- amorphous In-Ga-Zn oxide (In:Ga:Zn = 1:1:2), O atom (neighbours Ga at 1.88 Å (which has 4 O), Zn at 1.94 Å (4 O), Zn at 2.03 Å (5 O), In at 2.26 Å (5 O)), defect-free, quenched sample 6: r2SCAN ΔSCF (remark: not checked against measurements; a learned potential made the glass) O 1s core-level binding energy shift relative to the O average in the defect-free film 0.20 eV
- InGaZnO4 (amorphous, 6.9 surface OH per nm²), O atom (in C5HF6O2; bonded to C, and to Ga of the surface; one of 2 alike) of reacted hexafluoroacetylacetone (enol) (split into C5HF6O2 (on Ga) and H (on O)), coverage = 0.86/nm2: HSE06 ΔSCF on r2SCAN+rVV10 geometries (remark: not checked against measurements; one small patch, and a learned potential made the glass; the surface is metastable, as it has a lower form; other products may be lower) core-level O 1s binding-energy shift (relative to O bonded to C in gaseous Hhfac) -1.70 eV